- gaseous RhCl(OH), name: chloro(hydroxo)rhodium: binary-encounter-Bethe (BEB) theory on G0W0 levels//ωB97X-D3(BJ) (remark: not checked against measurements) total electron-impact ionization cross section at 70 eV 11.4 Å², total electron-impact ionization cross section at 100 eV 11.2 Å², total electron-impact ionization cross section at 200 eV 9.21 Å², total electron-impact ionization cross section at 500 eV 5.57 Å², total electron-impact ionization cross section at 1000 eV 3.42 Å²
- clean Co(0001) single-crystal surface, ordered monolayer of the carboxylic acid C8H8O2 (R-COOH → RCOO* + ½ H2, R = benzyl), 3.17 molecules per nm², 1 per cell: rev-vdW-DF2 (remark: this kind of calculation missed its lab check; such changes were mostly too negative) change in work function on coating -1.19 eV
- baddeleyite-type HfO2, C_O-Sn_Hf, in its lowest form at each charge: HSE06 hybrid DFT (remark: not checked against measurements) relaxation volume (charge -2, Fermi level at the valence band top) 10.0 Å³, relaxation volume (charge -2, Fermi level at the conduction band bottom) 9.9 Å³, slope of the formation energy with tensile biaxial strain in the (001) plane (charge -2, Fermi level at the valence band top) -151 meV/%, slope of the formation energy with tensile strain under uniaxial stress along [100] (charge -2, Fermi level at the valence band top) -143 meV/%
- reaction Ru(CH3)(Cp)* → Ru(CH3)* + (Cp)* on Ru(0001): harmonic transition-state theory on rev-vdW-DF2 (remark: this method missed its lab check on barriers; an adsorbate's ring lies on the surface, and has nearly left its metal; DFT didn't follow the whole path) log10 of the forward rate constant in s⁻¹ (200 °C) 8.1, log10 of the forward rate constant in s⁻¹ (300 °C) 9.0, log10 of the forward rate constant in s⁻¹ (400 °C) 9.7
- Mg-doped Σ5 (001) twist grain boundary of fcc Ir, substituting for Ir, 2.71 solute atoms per nm²: PBEsol + Landauer transport (remark: the same calculation in r2SCAN missed its lab check on pure metals' clean boundaries; may not be converged) specific resistance added to the clean boundary's 0.206 fΩ m², specific resistance 0.807 fΩ m², mean electron reflection probability 62.2 %, Landauer conductance per area 0.7711 ×10¹⁵ S/m²
- C in #227, Ge_C-S_C, charge -1, spin 1/2, about Cs symmetry, nucleus: Ge with 3 C at 1.77 to 1.78 Å and 1 S at 1.98 Å, part of the defect, 2.71 Å from the atom with the most spin: DD-PBE0 on HSE06 geometries (remark: the isotropic part lacks core polarization) isotropic ⁷³Ge hyperfine coupling a -15.1 MHz, axial ⁷³Ge hyperfine coupling b (A∥ = a + 2b) -0.29 MHz
- (101) surface of α-cristobalite SiO2 with 4.9 Q³ silanols/nm², band of the antisymmetric C-H stretch of CH3 bonded to C (4 modes per cell) at the reacting site after the step O-H* + Ru(EtCp)(dmpd) → O-Ru(dmpd)* + EtCpH (dmpd = 2,4-dimethylpentadienyl), 1.6 nm² cell: rev-vdW-DF2 (remark: the product may have lower forms) mean length of the stretching bonds 1.102 Å
- aqueous reaction HF + H16Ge10 (SMILES [GeH2]1[GeH]2[GeH2][GeH]3[GeH2][GeH]1[GeH2][GeH]([GeH2]2)[GeH2]3) → H17FGe10 (SMILES [F][GeH]1[GeH2][GeH]2[GeH2][GeH]([GeH3])[GeH2][GeH]([GeH2]1)[GeH2]2), undissociated molecules at 1 mol/L in pure water, no explicit solvent: ωB97M-V/SMD//B3LYP-D4 (remark: checked against only a few measurements; the continuum hydrates HF too weakly) Gibbs energy of reaction at 25 °C 12.4 kJ/mol, electronic energy of reaction -13.3 kJ/mol
- amorphous InGaZnO4 capped with amorphous SiO2 (model no. 2), Ga atom (bonded to 4 O at 1.80 to 1.89 Å; 3.4 Å from the defect's centre; 3.4 Å into the amorphous InGaZnO4 from the interface) at an O vacancy with added F (charge +1; 4.0 Å into the amorphous InGaZnO4 from the interface) in a stack: HSE06 ΔSCF (remark: atoms' shifts narrowly missed their lab check; one small model of the interface; includes a wider rearrangement of the stack; atoms move off their sites) core-level Ga 2p binding-energy shift (relative to the mean line inside the amorphous InGaZnO4 without the defect) 0.15 eV
- GaN, Fe_Ga-Li_i, charge +1, spin 5/2, about Cs symmetry, nucleus: Ga with 4 N at 1.94 to 1.95 Å, 3.19 Å from the atom with the most spin: HSE06 hybrid DFT (remark: the isotropic part lacks core polarization) principal ⁶⁹Ga hyperfine value (smallest in size) 3.39 MHz, principal ⁶⁹Ga hyperfine value (middle in size) 4.11 MHz, principal ⁶⁹Ga hyperfine value (largest in size) 6.98 MHz
- MnCl2(10-14) facet, reaction MnI2* → Mn vacancy + MnI2(g) at a top Mn atom (originally bonded to 5 Cl), 1.58 nm² cell: RPBE//r2SCAN+rVV10 (remark: not checked against measurements) desorption energy of the etch product 0.78 eV
- TiSi2 in Fddd, Bi migration by the vacancy mechanism, on Si's site, paired with a vacancy of Si, axes a < b < c: optB86b-vdW on r2SCAN geometries (remark: not checked against measurements) solute-vacancy binding energy (positive if they attract) 0.75 eV
- Ce-doped monoclinic ZrO2 (P21/c) with 6.25% of cation sites substituted, clamped to the polar phase's (111) plane at +1% biaxial strain, in its own lowest orientation, one quasi-random Zr30Ce2O64 cell: r2SCAN+rVV10 mean in-plane stress (positive if tensile) -4.3 GPa
- monoclinic ZrO2 in #14, Al_Zr-N_O, charge -1, spin 1/2, on the O site with 3 Zr at a mean 2.09 Å, about C1 symmetry, nucleus: Zr with 6 O at 2.05 to 2.31 Å and 1 N at 2.22 Å, 2.22 Å from the atom with the most spin: PBEsol on HSE06 geometries (remark: this charge is never the stable one; the isotropic part is numerically unsure by about 3 MHz; the isotropic part lacks core polarization) isotropic ⁹¹Zr hyperfine coupling a 12.3 MHz
- NbB2 in #191, interstitial vanadium diffusion: r2SCAN meta-GGA Bader charge of V (in the lowest state) 0.64 e, magnetic moment of V (in the lowest state) 0 μB, relaxation volume (in the lowest state) 21.4 Å³, shortest V-B distance (in the lowest state) 1.97 Å
- hafnon (HfSiO4), Si_Hf-Ti_Hf, charge +1, spin 1/2, about C1 symmetry, nucleus: Ti with 7 O at 1.88 to 2.17 Å, part of the defect, 5.41 Å from the atom with the most spin: DD-PBE0 on HSE06 geometries (remark: transition-metal guests' couplings missed their lab check) isotropic ⁴⁷Ti hyperfine coupling a 0.08 MHz, axial ⁴⁷Ti hyperfine coupling b (A∥ = a + 2b) -0.03 MHz
- ZnO, Ga_Zn-V_Zn, in its lowest form at each charge: HSEsol (remark: not checked against measurements) relaxation volume (charge -1, Fermi level at the valence band top) 0.2 Å³, relaxation volume (charge -1, Fermi level at the conduction band bottom) -2.1 Å³, slope of the formation energy with tensile biaxial strain in the (001) plane (charge -1, Fermi level at the valence band top) -15 meV/%, slope of the formation energy with tensile strain under uniaxial stress along [100] (charge -1, Fermi level at the valence band top) -4 meV/%
- transfer of one hydrogen atom from Si3H8* to the surface, leaving SiH3SiH2SiH2*, on NiSi(111) (Ni/Si-terminated, 2.6 preadsorbed PF3/nm²), 1.16 nm² cell: harmonic transition-state theory on r2SCAN+rVV10//rev-vdW-DF2 (remark: the same calculation in rev-vdW-DF2 missed its lab check on clean surfaces' barriers; any barrier to entering the layer is left out) log10 of the reaction probability per collision from the gas (300 °C, if the layer doesn't block it) -1.4
- reaction AlH(N(CH3)2)2* → AlH(N(CH3)2)* + N(CH3)2* on Al/Cu-terminated θ-CuAl2(101): r2SCAN+rVV10//rev-vdW-DF2 (remark: the same calculation in rev-vdW-DF2 missed its lab check) activation barrier from the adsorbed reactant 0.54 eV, energy of the transition state relative to the gas-phase reactant -2.16 eV
- F_O defect in a-In-Zn-O (In/Zn = 1/5), at an O site originally bonded to Zn at 1.96 Å, Zn at 1.99 Å, Zn at 2.01 Å, Zn at 2.09 Å: HISS (remark: a learned potential made the glass; not checked against measurements; one site in one model; one of its charges may have a lower form; includes a lasting rearrangement of the glass) transition level below conduction band (+1/-1) -1.02 eV
- dissociation of adsorbed CH3OH into adsorbed CH3 and adsorbed OH on Mo(321) bearing 1.8 acetylacetonate ligands per nm², 1.67 nm² cell, acac: acetylacetonate: harmonic transition-state theory on r2SCAN+rVV10//rev-vdW-DF2 (remark: the same calculation in rev-vdW-DF2 missed its lab check on clean surfaces' barriers; the layer has a lower arrangement that the search missed; the program warned about an electronic state) log10 of the forward rate constant in s⁻¹ (200 °C) 5.6, log10 of the forward rate constant in s⁻¹ (300 °C) 7.0, log10 of the forward rate constant in s⁻¹ (400 °C) 8.0, log10 of the backward rate constant in s⁻¹ (300 °C, per site at unit coverages) -15.4
- amorphous In-Ga-Zn-O (In:Ga:Zn = 3:1:2), O atom (bonded to 2 In and 2 Ga; 3.34 Å from the defect) at an O vacancy with one H 3.6 Å away (charge -1; as H on metal; the missing O was bonded to 3 In and 1 Ga; the metals nearest to the vacant site are Zn at 1.5 Å, Ga at 1.6 Å, In at 2.5 Å, Zn at 2.8 Å and Zn at 3.5 Å): r2SCAN meta-GGA (remark: such values missed their lab check; a learned potential made the glass; it may ionize in a larger cell; metals trap two of the electrons, and in HSE06 such forms are almost never as stable as charge +1; the sign means little, as η is near 1) quadrupole coupling C_Q of ¹⁷O -1.21 MHz, field-gradient asymmetry η 0.95
- Ge–H cleavage reaction of GeH3-H with NH2O⁻ in water, 3 further explicit waters, etchant at 1 mol/L, direct path with no adduct: DLPNO-CCSD(T)/CBS//B3LYP-D4 plus ωB97M-V/SMD solvation (remark: this method missed its lab check; a lower path may exist; ωB97M-V's barriers for Ge and SiGe are far above those from measured etch rates) Gibbs energy barrier at 25 °C (largest rise from the reactants or any minimum reached first) 127.2 kJ/mol, log10 of the Eyring rate per bond in s⁻¹ (25 °C, 1 mol/L of etchant) -9.5
- reaction Rh(MeCp)(chd)* → Rh(chd)* + (MeCp)* on Rh(111) precovered with 5.7 NH per nm², 1.57 nm² cell, chd: 1,3-cyclohexadiene: harmonic transition-state theory on RPBE//rev-vdW-DF2 (remark: the barrier may be far too high, as the path may not begin at the reactant's lowest pose; DFT didn't follow the whole path; may be too fast, as any rise to the separated fragments isn't counted; the reactant is unbound in this method, so this means little) log10 of the forward rate constant in s⁻¹ (200 °C) -15.0, log10 of the forward rate constant in s⁻¹ (300 °C) -10.3, log10 of the forward rate constant in s⁻¹ (400 °C) -7.0
- beta-Si3N4 in #176, Hf_Si-Mg_Si, net spin 1 μB at charge -1 and 0 μB at charge -2: r2SCAN meta-GGA (remark: such values missed their lab check) effective phonon energy (charge -1, along the -1/-2 configuration coordinate) 43 meV, relaxation energy (charge -2, from the geometry of charge -1) 0.75 eV, Huang Rhys factor (charge -2, from the geometry of charge -1) 13, effective phonon energy (charge -2, along the -1/-2 configuration coordinate) 50 meV, emission width at 0 K (electron capture at charge -1) 0.55 eV
- amorphous HfO2 on an amorphous Al2O3 substrate, O atom (bonded to 3 Al at 1.76 to 1.95 Å; 3.8 Å from the defect's centre; 5.6 Å into the amorphous Al2O3 from the interface) at interstitial H (charge +1; 4.9 Å into the amorphous Al2O3 from the interface) in a stack: r2SCAN ΔSCF on HSE06 geometries (remark: atoms' shifts narrowly missed their lab check; one small model of the interface) core-level O 1s binding-energy shift (relative to the same atom without the defect) 1.47 eV
- the first transition state in the aqueous cleavage of the Si-O bond of Si(OH)3-OC(O)CH3 (a cluster model of deposited SiO2) by F⁻, 3 further explicit waters, etchant at 1 mol/L, associative path; at this point: Si-F forms: B3LYP-D4/C-PCM Si-O distance (bond to the leaving group) 1.712 Å, magnitude of the imaginary frequency 164 cm-1, Si-F distance (forming bond) 2.342 Å, angle between the forming bond and the bond to the leaving group 176 degrees
- gas-phase dipolar dissociation TaCl4(NiPr2) + e⁻ → TaCl4⁻ + NiPr2⁺ (rearranged) + e⁻: B2GP-PLYP-D3(BJ)//ωB97X-D3(BJ) (remark: not checked against measurements; a ground state's spin is unsure) thermochemical threshold energy at 0 K 6.42 eV
- the product complex of the gas-phase abstraction WH2Cp2 + F → WHCp2 + HF, doublet: ωB97M-V//ωB97X-D3(BJ) (remark: not checked against measurements; strong spin-orbit coupling is left out) enthalpy at 298 K relative to the separated reactants -298.5 kJ/mol
- dissociation of adsorbed CH3CHCH2 into CH3CHCH* and H* on Al-terminated ZrAl3(110) (D0₂₃ structure): harmonic transition-state theory on RPBE//rev-vdW-DF2 log10 of the forward rate constant in s⁻¹ (200 °C) 0.7, log10 of the forward rate constant in s⁻¹ (300 °C) 2.9, log10 of the forward rate constant in s⁻¹ (400 °C) 4.4, log10 of the backward rate constant in s⁻¹ (300 °C, per site at unit coverages) 2.5, log10 of the reaction probability per collision from the gas (300 °C) -11.9
- GaAs, vanadium atom occupying a Ga lattice site, charge -1, spin 3/2, about C3v symmetry, nucleus: As with 4 Ga at 2.44 to 2.45 Å, 6.31 Å from the atom with the most spin, mean of 3 alike: PBEsol on HSE06 geometries (remark: rough, as it's sensitive to the k-mesh) quadrupole coupling eQVzz/h of ⁷⁵As -10.2 MHz
- AlN, Cr_Al defect, charge 0, spin 3/2, about Cs symmetry, nucleus: N with 3 Al at 1.89 Å and 1 Cr at 1.97 Å, 1.97 Å from the atom with the most spin: r2SCAN on HSE06 geometries quadrupole coupling eQVzz/h of ¹⁴N 0.76 MHz, net spin on the atom (in its Voronoi cell) 0.022 electrons